Formula	Space group	Method	Cell volume per atom [Å^3/atom]
Sc6Sb2As3Te	C2/m, #12	r2SCAN	22.9
BaLaMg2In2	P-3m1, #164	r2SCAN	32.2
CoPd2S2	Ibam, #72	r2SCAN	14.3
LiIn(SeO4)2	C2/m, #12	r2SCAN	12.9